First-principles data

According to r2SCAN, NiCa2C2 [C2/c, #15] has a closest C–C contact distance of 1.33 Å, a shortest Ni–C distance of 1.81 Å and a shortest Ca–C distance of 2.61 Å.